First-principles data

Task: estimate the MACE-MPA-0 (machine-learned potential) result for the NiAu4Ag (101) surface in P4/mmm (11.1 Å film).
Answer: surface formation energy 0.98 J/m^2

Task: estimate the MACE-MPA-0 (machine-learned potential) result for the SnHgS2 (110) surface in P-1 (9.2 Å film).
Answer: surface formation energy 0.16 J/m^2

Q: What does PET-OMat-S (machine-learned potential) give for the (100) surface of InGa3 in I4/mmm (10.2 Å film)?
A: The surface formation energy is 0.45 J/m^2.

Task: estimate the MACE-MPA-0 (machine-learned potential) result for the (100) surface of BaMgBiH in P4/nmm (4.7 Å film).
Answer: surface formation energy 0.56 J/m^2

Q: What does DFT-PBEsol give for the Pd5NiGeSi2 (010) surface in Amm2 (22.5 Å film)?
A: The surface formation energy is 1.69 J/m^2.

Task: estimate the PET-OMAD-S (machine-learned potential) result for the (100) surface of ScSbTe in I4/mmm (10.3 Å film).
Answer: surface formation energy 0.65 J/m^2

Task: estimate the PET-OMat-S (machine-learned potential) result for the (100) surface of Ca6AuZn5 in Cmmm (7.7 Å film).
Answer: surface formation energy 0.57 J/m^2

Q: What does DFT-r2SCAN give for the TiW2NbO8 (010) surface in Imm2 (6.9 Å film)?
A: The surface formation energy is 1.14 J/m^2.

Task: estimate the r²SCAN+SOC result for the Cd2Hg2STe3 (11-20) surface in R3m (6.7 Å film) (remark: doubtful: it includes the strain energy of another functional's geometry).
Answer: surface formation energy 0.21 J/m^2

Task: estimate the DFT-r2SCAN result for the Sr3Ti2O6 (101) surface in I4/mmm (3.8 Å film).
Answer: surface formation energy 1.06 J/m^2

Task: estimate the DFT (LDA) result for the AgCu2Al (110) surface in P4mm (10.9 Å film) (remark: doubtful: it includes the strain energy of another functional's geometry).
Answer: surface formation energy 1.40 J/m^2

Q: What does DFT-HSE06 give for the CaHf4Zn5 (110) surface in P4/mmm (7.0 Å film) (remark: doubtful: it includes the strain energy of another functional's geometry)?
A: The surface formation energy is 1.51 J/m^2.

Q: What does DFT-r2SCAN give for the Co2Pt (001) surface in I41/amd (5.5 Å film) (remark: doubtful: it includes the strain energy of another functional's geometry)?
A: The surface formation energy is 1.82 J/m^2.

Q: What does DFT-HSE06 give for the (001) surface of K2NaNbSe4 in I-42m (10.9 Å film)?
A: The surface formation energy is 0.24 J/m^2.

Task: estimate the r²SCAN+rVV10 result for the lacunar spinel V4GaS8 (001) surface in F-43m (9.5 Å film) (remark: doubtful: it includes the strain energy of another functional's geometry).
Answer: surface formation energy 0.53 J/m^2

Task: estimate the DFT (LDA) result for the Ba3Au (11-20) surface in R-3m (6.9 Å film).
Answer: surface formation energy 0.67 J/m^2